optB88-vdW predicts that the (100) surface of MgTi2Pt2 (P4/mbm) (11.3 Å film) (remark: doubtful: it includes the strain energy of another functional's geometry) has a surface formation energy of 2.27 J m⁻². DFT (LDA) predicts that Al2PAs (R-3m) has a density of electronic states g(E) within roughly 0.4 eV on either side of the Fermi level of 0.332 states/eV per atom. DFT-PBEsol predicts that MgAl2GeN4(100) surface (I-42m) (11.3 Å film) has an electron affinity of 5.93 eV. DFT-r2SCAN gives HfZrO4 (Pmn21) a density ρ of 9.283 g cm⁻³, an average distance from each atom to its closest neighbor of 2.137 Å, an a-axis length of 3.325 Å, a cell length b of 5.549 Å, a c lattice constant of 6.471 Å and an average bond length from Hf to its 9 closest atoms of 2.263 Å.